Calculated properties

According to r²SCAN, a (100)-oriented Hf₂Ni₂Zn₃ surface (C2/m) (4.1 Å thick layer) has a surface energy σ of 2.0 J m⁻².

According to SCAN+rVV10, a (001)-oriented NiCuTe surface (P4/nmm) (17.3 Å thick layer) (remark: doubtful: it includes the strain energy of another functional's geometry) has a surface energy σ of 0.7 J m⁻².

At the r²SCAN+SOC level, a (11-20)-oriented BaPt₃ surface (R-3m) (6.8 Å thick layer) (remark: doubtful: it includes the strain energy of another functional's geometry) shows a surface energy σ of 1.4 J m⁻².

At the r²SCAN+D3(BJ)-ATM+SOC level, a (001)-oriented Sc₅Sb₄S surface (I4/mmm) (14.2 Å thick layer) (remark: doubtful: it includes the strain energy of another functional's geometry) shows a surface energy σ of 0.8 J m⁻².

At the MACE-MPA-0 (machine-learned potential) level, a (100)-oriented V₃Co₇ surface (C2/m) (18.6 Å thick layer) shows a surface energy σ of 2.7 J m⁻².

According to vdW-DF-cx, a (10-10)-oriented In₂Sn₇ surface (P-31m) (9.8 Å thick layer) (remark: doubtful: it includes the strain energy of another functional's geometry) has a surface energy σ of 0.6 J m⁻².

At the HSE12s level, a (100)-oriented CaY₃Zr₂N₆ surface (C2/m) (21.3 Å thick layer) (remark: doubtful: it includes the strain energy of another functional's geometry) shows a surface energy σ of 1.3 J m⁻².

According to optB88-vdW, a (10-10)-oriented La₆AlSb₂ surface (P-62m) (22.0 Å thick layer) (remark: doubtful: it includes the strain energy of another functional's geometry) has a surface energy σ of 0.9 J m⁻².

At the PBEsol level, a (100)-oriented GdPd₂Si surface (Pnma) (7.3 Å thick layer) shows a surface energy σ of 1.8 J m⁻².

At the PBEsol level, the (010) surface of MgPd3P (P21/m) (3.9 Å film) shows a surface energy σ of 1.1 J m⁻².

According to r²SCAN, a (100)-oriented BaCoSi surface (P4/nmm) (5.8 Å thick layer) has a surface energy σ of 0.9 J m⁻².

According to AM05, a (010)-oriented SrMgAgAl₂ surface (Imm2) (4.5 Å thick layer) (remark: doubtful: it includes the strain energy of another functional's geometry) has a surface energy σ of 0.9 J m⁻².

According to PET-MAD-S 1.6 (machine-learned potential), a (110)-oriented Ta₂MoN₃ surface (Pmc2₁) (8.2 Å thick layer) has a surface energy σ of 2.5 J m⁻².

According to HSE03+SOC, a (010)-oriented CsRbIn₂O₂ surface (Cm) (7.1 Å thick layer) (remark: doubtful: it includes the strain energy of another functional's geometry) has a surface energy σ of 0.2 J m⁻².

At the PET-OMat-S (machine-learned potential) level, a (110)-oriented Cs₂LiFeCl₆ surface (Fm-3m) (10.6 Å thick layer) (remark: not the ground state) shows a surface energy σ of 0.1 J m⁻².

At the PET-OMat-S (machine-learned potential) level, a (100)-oriented Mn₂Fe₃ surface (C2/m) (11.5 Å thick layer) shows a surface energy σ of 2.7 J m⁻².

According to r²SCAN+SOC, a (0001)-oriented NbW₂ surface (P-3m1) (11.0 Å thick layer) has a surface energy σ of 3.2 J m⁻².

According to PET-MAD-S 1.6 (machine-learned potential), a (010)-oriented FrAsH surface (C2/m) (5.7 Å thick layer) has a surface energy σ of 0.3 J m⁻².

According to r²SCAN+D3(BJ), the (010) surface of Ta2NbW3 (Cmmm) (20.4 Å film) (remark: doubtful: it includes the strain energy of another functional's geometry) has a surface energy σ of 3.5 J m⁻².

At the r²SCAN level, a (100)-oriented TiAgAl₂ surface (I-4m2) (3.9 Å thick layer) shows a surface energy σ of 1.7 J m⁻².

At the MEAM (force field) level, a (100)-oriented PdCu₃ surface (I4/mmm) (5.5 Å thick layer) shows a surface energy σ of 1.5 J m⁻².

At the r²SCAN+rVV10 level, a (010)-oriented Sc₆AsS₅ surface (C2/m) (5.5 Å thick layer) (remark: doubtful: it includes the strain energy of another functional's geometry) shows a surface energy σ of 1.3 J m⁻².

According to r²SCAN, a (100)-oriented Sc₂PdSi₂ surface (P4/mbm) (9.5 Å thick layer) has a surface energy σ of 1.7 J m⁻².

According to r²SCAN+rVV10, a (001)-oriented TlFeBr₃ surface (Pnma) (7.5 Å thick layer) (remark: doubtful: it includes the strain energy of another functional's geometry) has a surface energy σ of 0.2 J m⁻².